magnesium mercury zinc sulfide MgHg2ZnS4 (space group No. 121) / DFT-PBEsol / θD from elastic constants: 219.6 K
intermetallic MoRh2Zn (space group No. 123) / DFT-HSE06 / θD from elastic constants: 453.2 K